DFT results

| formula | system | theory | remark | lowest formation energy plus long-range migration barrier (charge +1) [eV] |
|---|---|---|---|---|
| H at an interstitial site in a-In2O3 | simulation cell of 180 atoms, sample ID 2, Fermi level at the conduction band bottom, energies vs. ½H2 | DD-PBE0 | a learned potential made the glass; the activation energy is too high, to judge by measurements | -0.24 |